Computed values

the aqueous cleavage of the Si-Br bond of Si(SiH3)3-Br (a cluster model of silicon after a halogen's etch) by water (helped by HF), 3 further explicit waters, etchant at 1 mol/L, associative path
functional: LC-ωPBE-D3(BJ)/SMD//B3LYP-D4
remark: this method missed its lab check; no saddle was found, so a constrained structure stands in for it
activation free energy from the separated reactants to the first transition state (Si–O bond formation) at 25 °C: 37.9 kJ/mol

aqueous Al(OH)2(H2O)-OAl(OH)2(H2O) + HCl reaction (Al–O cleavage, Al2O3 cluster model), 3 extra explicit H2O, [preassociated etchant] = 1 M, via initial coordination of the entering group to the metal
functional: DLPNO-CCSD(T)/CBS//B3LYP-D4 plus ωB97M-V/SMD solvation
remark: this method missed its lab check; includes the metal's uptake of water; the metal may hold too few waters; forms with a further bridge, which can be much lower, were left out
Gibbs free energy of the first transition state (Al-Cl bond formation and H transfer) relative to the separated reactants at 25 °C: -28.7 kJ/mol
relative Gibbs energy ΔG of the intermediate (bond uncleaved, incoming non-water group bound to the metal, 25 °C, separated reactants as zero): -44.7 kJ/mol
G(product complex) − G(separated reactants) at 25 °C: -25.5 kJ/mol

OH⁻ attack on the Si-O bond of the SiF3-OAl(OH)3⁻ cluster, a model of Al silicate, in water, with 3 extra explicit water molecules and 1 M etchant, via an associative route
functional: PBE0-D3(BJ)/SMD//B3LYP-D4
remark: this method missed its lab check; in ωB97M-V/SMD it lies below a neighboring minimum, so is no barrier from that side; continuum solvation is poor at so high a charge; includes the metal's uptake of water; the metal may hold too few waters; forms with a further bridge, which can be much lower, were left out
activation free energy from the separated reactants to the first transition state (Si–O bond formation) at 25 °C: 46.2 kJ/mol
ΔG(TS2, 2 H transfers) vs. separated reactants at 25 °C: 30.5 kJ/mol
Gibbs free energy of TS5 (H transfer) relative to the separated reactants at 25 °C: 21.2 kJ/mol

Si-Si bond oxidation by H2O2 in water (silicon cluster model Si(SiH3)(OH)2-SiH3), explicit solvation by 6 extra waters, 1 molar etchant, oxidation in more than one elementary step
functional: PBE0-D3(BJ)/SMD//B3LYP-D4
remark: this method missed its lab check; in ωB97M-V/SMD it lies below a neighboring minimum, so is no barrier from that side
Gibbs free energy of the first transition state (Si-O bond formation and H transfer) relative to the separated reactants at 25 °C: 66.2 kJ/mol

the aqueous cleavage of the Hf-N bond of Hf(NH2)3-NHHf(NH2)3 (a cluster model of a nitrogen-rich nitride of Hf) by H2O2 (keeping its O-O bond), 3 further explicit waters, etchant at 1 mol/L, a path on which the metal first binds the new group
functional: PBE0-D3(BJ)/SMD//B3LYP-D4
remark: this method missed its lab check; in ωB97M-V/SMD it lies below a neighboring minimum, so is no barrier from that side; includes the metal's uptake of water; the metal may hold too few waters; forms with a further bridge, which can be much lower, were left out
activation free energy from the separated reactants to the first transition state (Hf–O bond formation) at 25 °C: -321.7 kJ/mol

rupture of the Si–O bond of the HSQ model compound SiH2(OSiH3)–OSiH3 by the F⁻ anion in aqueous media, with 3 extra explicit water molecules and 1 M etchant, via an associative route
functional: ωB97M-V/C-PCM//B3LYP-D4
remark: this method missed its lab check; no saddle was found, so a constrained structure stands in for it
activation free energy from the separated reactants to the first transition state (Si–F bond formation) at 25 °C: 47.3 kJ/mol
ΔG‡(TS2) with respect to the separated reactants for Si–O bond scission at 25 °C: 67.5 kJ/mol

reaction in which water breaks the Si-F bond of aqueous Si(OH)3-F, A-type (associative) path, +1 explicit H2O, neat water
functional: DLPNO-CCSD(T)/CBS//B3LYP-D4 plus ωB97M-V/SMD solvation
remark: this method missed its lab check; in ωB97M-V/SMD it lies below a neighboring minimum, so is no barrier from that side
activation free energy from the separated reactants to the first transition state (Si–O bond formation) at 25 °C: 39.2 kJ/mol

Si-Ge bond oxidation by H2O2 + HCl in water (SiGe, cluster model Si(GeH3)2(OH)-GeH3), 3 additional explicit water molecules, 1 M preassociated etchant, stepwise oxidation
functional: r²SCAN-D4/SMD//B3LYP-D4
remark: this method missed its lab check; in ωB97M-V/SMD it lies below a neighboring minimum, so is no barrier from that side
Gibbs free energy of the first transition state (Si-O bond formation and H transfer) relative to the separated reactants at 25 °C: 53.6 kJ/mol

the aqueous cleavage of the Si-Br bond of Si(SiH3)3-Br (a cluster model of silicon after a halogen's etch) by water, 6 further explicit waters, in pure water, associative path
functional: ωB97M-V/C-PCM//B3LYP-D4
remark: this method missed its lab check; no saddle was found, so a constrained structure stands in for it
activation free energy from the separated reactants to the first transition state (Si–O bond formation) at 25 °C: 29.5 kJ/mol

cleavage of Hf–O in Hf(OH)3–OTi(OH)3 by H2O2 (aq., O–O intact), doped or mixed HfO2 cluster model, explicit solvation by 3 further H2O, 1 mol dm⁻³ etchant, mechanism in which the metal first coordinates the new ligand
functional: ωB97M-V/SMD//B3LYP-D4
remark: this method missed its lab check; includes the metal's uptake of water; the metal may hold too few waters; forms with a further bridge, which can be much lower, were left out
activation free energy from the separated reactants to the first transition state (Hf–O bond formation) at 25 °C: -21.6 kJ/mol
free energy of intermediate 1 (bond not yet cleaved, new ligand other than water bound to the metal) at 25 °C with respect to the separated reactants: -46.8 kJ/mol
G(TS2) − G(separated reactants) for H transfer at 25 °C: -46.3 kJ/mol
ΔG(separated reactants → Int2) at 25 °C, with the bond still intact and a new ligand other than water on the metal: -63.6 kJ/mol
Gibbs free energy of TS3 (2 H transfers) relative to the separated reactants at 25 °C: -19.0 kJ/mol

H3O⁺-promoted hydrolysis of the Si–N bond of the Si3N4 model cluster Si(OH)3-NHSiH3 in water, no further explicit solvent waters, etchant at 1 M, associative pathway
functional: PBE0-D3(BJ)/SMD//B3LYP-D4
remark: this method missed its lab check; no saddle was found, so a constrained structure stands in for it; with so few waters the separated reactants lie too high, so the etchant seems too reactive
activation free energy from the separated reactants to the first transition state (Si–O bond formation) at 25 °C: -25.8 kJ/mol

Si-Si bond oxidation in an aqueous medium with HO2⁻ as the oxidant (silicon represented by a SiF3-SiH2SiH3 cluster), explicit solvation by 3 extra waters, 1 molar etchant, oxidation in more than one elementary step
functional: PBE0-D3(BJ)/SMD//B3LYP-D4
remark: this method missed its lab check; no saddle was found, so a constrained structure stands in for it
Gibbs free energy of the first transition state (Si-O bond formation and H transfer) relative to the separated reactants at 25 °C: 23.2 kJ/mol

aqueous oxidation of the Ge-Ge bond of Ge(OGeH3)3-GeH3 (a cluster model of germanium under its native oxide) by peracetic acid, explicit solvation by 3 extra waters, 1 molar etchant, oxidation in more than one elementary step
functional: LC-ωPBE-D3(BJ)/SMD//B3LYP-D4
remark: this method missed its lab check; a structure keeps a stray imaginary mode; the vibrations don't confirm a saddle
ΔG‡(TS1) relative to separated reactants (Ge–O formation + 2 H transfers, 25 °C): 77.1 kJ/mol

Ge-Si bond oxidation by H2O2 + HCl in water (SiGe, cluster model GeH(OH)2-SiH3), 3 additional explicit water molecules, 1 M preassociated etchant, stepwise oxidation
functional: PBE0-D3(BJ)/SMD//B3LYP-D4
remark: this method missed its lab check; in ωB97M-V/SMD it lies below a neighboring minimum, so is no barrier from that side
ΔG‡(TS1) relative to separated reactants (Si–O formation + 2 H transfers, 25 °C): 47.5 kJ/mol

breaking of the germanium–silicon bond of GeH2(OH)-SiH3, a cluster mimicking SiGe, by the F⁻ anion with the NH4⁺ cation in water, 3 extra explicit H2O, [preassociated etchant] = 1 M, associative mechanism
functional: ωB97M-V/SMD//B3LYP-D4
remark: this method missed its lab check; no saddle was found, so a constrained structure stands in for it
activation free energy from the separated reactants to the first transition state (Ge–F bond formation) at 25 °C: 44.8 kJ/mol
ΔG‡(TS2) with respect to the separated reactants for Ge–Si bond scission at 25 °C: 134.7 kJ/mol

the aqueous cleavage of the Si-O bond of Si(OH)3-OH by water (helped by H2SO4), 3 further explicit waters, etchant at 1 mol/L, its parts already together, associative path
functional: ωB97M-V/C-PCM//B3LYP-D4
remark: this method missed its lab check; in ωB97M-V/SMD it lies below a neighboring minimum, so is no barrier from that side
Gibbs free energy of the first transition state (Si-O bond formation and H transfer) relative to the separated reactants at 25 °C: 46.1 kJ/mol
G(TS2) − G(separated reactants) for H transfer at 25 °C: 47.2 kJ/mol

the aqueous oxidation of the Si-Ge bond of SiH2(OH)-GeH3 (a cluster model of SiGe) by H2SO5, 3 further explicit waters, etchant at 1 mol/L, its parts already together, multistep oxidation
functional: PBE0-D3(BJ)/SMD//B3LYP-D4
remark: this method missed its lab check; no saddle was found, so a constrained structure stands in for it
ΔG‡(TS1) relative to separated reactants (Si–O formation + 2 H transfers, 25 °C): 62.2 kJ/mol

oxidation of a model Si(100) site by ClO⁻ in water (Si-Si bond of Si(OH)F-Si, edge of a Si10 cage with H caps), explicit solvation by 3 extra waters, 1 molar etchant, oxidation in more than one elementary step
functional: ωB97M-V/C-PCM//B3LYP-D4
remark: this method missed its lab check; no saddle was found, so a constrained structure stands in for it
activation free energy from the separated reactants to the first transition state (Si–O bond formation) at 25 °C: 22.8 kJ/mol

Hf-O cleavage by aqueous acetic acid in a Hf(OH)3-OHf(OH)3 cluster representing HfO2, explicit solvation by 3 further H2O, 1 mol dm⁻³ etchant, mechanism in which the metal first coordinates the new ligand
functional: r²SCAN-D4/SMD//B3LYP-D4
remark: this method missed its lab check; includes the metal's uptake of water; the metal may hold too few waters; forms with a further bridge, which can be much lower, were left out
activation free energy from the separated reactants to the first transition state (Hf–O bond formation) at 25 °C: -81.1 kJ/mol

the aqueous cleavage of the B-O bond of BF2-OSi(OH)3 (a cluster model of borosilicate glass) by F⁻, 3 further explicit waters, etchant at 1 mol/L, associative path
functional: r²SCAN-D4/SMD//B3LYP-D4
remark: this method missed its lab check; no saddle was found, so a constrained structure stands in for it
Gibbs free energy of the first transition state (B-O bond formation and H transfer) relative to the separated reactants at 25 °C: -1.6 kJ/mol

aqueous SiF3-NHSi(CH3)3 + H3PO4 reaction (Si–N cleavage, SiCN cluster model), with 3 extra explicit water molecules and 1 M etchant, via an associative route
functional: ωB97M-V/C-PCM//B3LYP-D4
remark: this method missed its lab check; in ωB97M-V/SMD it lies below a neighboring minimum, so is no barrier from that side
activation free energy from the separated reactants to the first transition state (Si–O bond formation) at 25 °C: 35.3 kJ/mol
ΔG_TS4 relative to the sum of the isolated reactants (H transfer, T = 25 °C): -27.7 kJ/mol

the aqueous cleavage of the Si-C bond of SiF3-CH2CH2SiH3 (a cluster model of SiC or SiCO) by OH⁻, 3 further explicit waters, etchant at 1 mol/L, associative path
functional: r²SCAN-D4/SMD//B3LYP-D4
remark: this method missed its lab check; no saddle was found, so a constrained structure stands in for it
Gibbs free energy of the first transition state (Si-O bond formation and H transfer) relative to the separated reactants at 25 °C: 33.6 kJ/mol

H3PO4-facilitated reaction of water with Si(OH)3-H that breaks the Si–H bond in aqueous solution, with 3 extra explicit water molecules and 1 M etchant, via an associative route
functional: r²SCAN-D4/SMD//B3LYP-D4
remark: this method missed its lab check; in ωB97M-V/SMD it lies below a neighboring minimum, so is no barrier from that side
activation free energy from the separated reactants to the first transition state (Si–O bond formation) at 25 °C: 57.0 kJ/mol

In–N bond oxidation in In(OH)2(H2O)-NH2 (InN cluster model) by aqueous H2O2, explicit solvation by 3 extra waters, 1 molar etchant, oxidation in more than one elementary step
functional: PBE0-D3(BJ)/SMD//B3LYP-D4
remark: this method missed its lab check; includes the metal's uptake of water; the metal may hold too few waters
Gibbs free energy of the first transition state (In-O bond formation and H transfer) relative to the separated reactants at 25 °C: 20.2 kJ/mol

aqueous Ge(OH)F2-OSiH3 + HF reaction (Ge–O cleavage, SiGe oxide cluster model), with 3 extra explicit water molecules and 1 M etchant, via an associative route
functional: PBE0-D3(BJ)/SMD//B3LYP-D4
remark: this method missed its lab check
ΔG‡(TS1) relative to separated reactants (Ge–F formation + 2 H transfers, 25 °C): 24.0 kJ/mol
Gibbs free energy of the first intermediate (adduct) relative to the separated reactants at 25 °C: -9.0 kJ/mol
free energy of the second transition state (Ge–O bond formation and hydrogen transfer) with respect to the isolated reactants at 25 °C: 8.3 kJ/mol
ΔG(IM2) relative to isolated reactants (adduct, T = 25 °C): -19.4 kJ/mol
Gibbs free energy of TS3 (2 H transfers) relative to the separated reactants at 25 °C: 0.5 kJ/mol
Gibbs free energy of the third intermediate (adduct) relative to the separated reactants at 25 °C: -1.5 kJ/mol

Si–N bond cleavage by F⁻ in the silicon nitride cluster model SiF3-N(SiH3)2 in aqueous solution, with 6 extra explicit water molecules and 1 M etchant, via an associative route
functional: ωB97M-V/C-PCM//B3LYP-D4
remark: this method missed its lab check; no saddle was found, so a constrained structure stands in for it
activation free energy from the separated reactants to the first transition state (Si–F bond formation) at 25 °C: 30.2 kJ/mol

aqueous Si(OH)3-OSiH3 + H3PO4 reaction (Si–O cleavage, SiO2 cluster model), with 2 extra explicit water molecules and 1 M etchant, via an associative route
functional: r²SCAN-D4/SMD//B3LYP-D4
remark: this method missed its lab check; a structure keeps a stray imaginary mode
activation free energy from the separated reactants to the first transition state (Si–O bond formation) at 25 °C: 38.9 kJ/mol
ΔG(IM2) relative to isolated reactants (adduct, T = 25 °C): 55.8 kJ/mol

Si-C bond oxidation of Si(OH)2F-CH2SiH3 (cluster model for SiC or SiCO) by aqueous H2O2, explicit solvation by 3 extra waters, 1 molar etchant, oxidation in more than one elementary step
functional: ωB97M-V/SMD//B3LYP-D4
remark: this method missed its lab check; in ωB97M-V/SMD it lies below a neighboring minimum, so is no barrier from that side
Gibbs free energy of the first transition state (Si-O bond formation and H transfer) relative to the separated reactants at 25 °C: 58.9 kJ/mol

the aqueous oxidation of the Ge-Ge bond of GeH2(OH)-GeH3 (a cluster model of germanium) by H2O2 with HCl, 3 further explicit waters, etchant at 1 mol/L, its parts already together, multistep oxidation
functional: LC-ωPBE-D3(BJ)/SMD//B3LYP-D4
remark: this method missed its lab check; no saddle was found, so a constrained structure stands in for it
activation free energy from the separated reactants to the first transition state (Ge–O bond formation) at 25 °C: 21.1 kJ/mol

Ge–N bond cleavage in GeF3-NHGe(OH)3 (a cluster model of an oxidized germanium nitride surface) by OH⁻ in aqueous solution, with 3 extra explicit water molecules and 1 M etchant, via an associative route
functional: LC-ωPBE-D3(BJ)/SMD//B3LYP-D4
remark: this method missed its lab check; no saddle was found, so a constrained structure stands in for it
activation free energy from the separated reactants to the first transition state (Ge–O bond formation) at 25 °C: 5.6 kJ/mol

aqueous-phase hydrolysis of the Si-O linkage by H3O⁺ in the Si(OSiH3)F2-OSiH3 cluster representing SiO2, no further explicit solvent waters, etchant at 1 M, associative pathway
functional: DLPNO-CCSD(T)/CBS//B3LYP-D4 plus ωB97M-V/SMD solvation
remark: this method missed its lab check; with so few waters the separated reactants lie too high, so the etchant seems too reactive
Gibbs free energy of the first transition state (Si-O bond formation and H transfer) relative to the separated reactants at 25 °C: 107.7 kJ/mol
Gibbs energy of the addition intermediate at 25 °C measured from the isolated reactants: 73.7 kJ/mol
free-energy change from the separated reactants to the second transition state (Si–O bond scission accompanied by hydrogen transfer) at 25 °C: 103.4 kJ/mol
G(product complex) − G(separated reactants) at 25 °C: 53.6 kJ/mol

the aqueous cleavage of the Ge-Ge bond of GeH2-Ge on an edge of a ten-atom cage cut from germanium and capped with H, as on a (100) face (a cluster model of germanium) by F⁻, 3 further explicit waters, etchant at 1 mol/L, direct path with no adduct
functional: LC-ωPBE-D3(BJ)/SMD//B3LYP-D4
remark: this method missed its lab check; no saddle was found, so a constrained structure stands in for it
G(TS1) − G(separated reactants) for Ge-F formation and Ge-Ge cleavage at 25 °C: 168.6 kJ/mol
free energy of the second transition state (formation of the Ge–O bond) relative to the isolated reactants at 25 °C: 165.9 kJ/mol